Simulation summary

[DFT-r2SCAN] ScRhCuAu [Pmmm, #47]: elastic constant (C44) = 97.9 GPa, elastic constant (C55) = 88.9 GPa, elastic constant (C66) = 60.5 GPa
[DFT-r2SCAN] IrPt3 [P4/nmm, #129]: elastic constant (C11) = 462 GPa, elastic constant (C12) = 197 GPa, elastic constant (C13) = 237 GPa, elastic constant (C33) = 387 GPa, elastic constant (C44) = 76.2 GPa, elastic constant (C66) = 77.3 GPa
[DFT-r2SCAN] Zr4AlAs [P4/mcc, #124]: elastic constant (C11) = 190 GPa, elastic constant (C12) = 69.7 GPa, elastic constant (C13) = 81.3 GPa, elastic constant (C33) = 213 GPa, elastic constant (C44) = 101 GPa, elastic constant (C66) = 71.0 GPa
[r2SCAN+rVV10] C6H8CdI2N4 [C2/c, #15]: elastic constant (C46) = 1.7 GPa
[DFT-r2SCAN] Sr4GeN4 [P2_1/c, #14]: elastic constant (C44) = 19.9 GPa, elastic constant (C55) = 46.0 GPa, elastic constant (C66) = 43.8 GPa, elastic constant (C15) = 2.1 GPa, elastic constant (C25) = 9.5 GPa, elastic constant (C35) = 5.9 GPa
[DFT-r2SCAN] Ca3Ni2P3 [Cmcm, #63]: elastic constant (C44) = 53.7 GPa, elastic constant (C55) = 62.2 GPa, elastic constant (C66) = 39.9 GPa
[DFT-r2SCAN] ScHf2ZrAs4 [P2/m]: elastic constant (C46) = 39.3 GPa
[DFT-r2SCAN] Engel's salt (KMgH9C2O10): elastic constant (C45) = -0.4 GPa, elastic constant (C46) = 9.2 GPa, elastic constant (C56) = 0.7 GPa